At the PBEsol level, a Mn_Na center in Na4TcO5 (space group I4) (substituted fraction x = 1/12) (remark: doubtful: the cell isn't fully relaxed) shows a N(E) within ~0.4 eV of E_F of 0.226 states/eV per atom, an electron spin polarization in an energy window around E_F of 81.16 %, a M_tot per cell of 1 μ_B and a maximum local spin moment of 3.090 μ_B.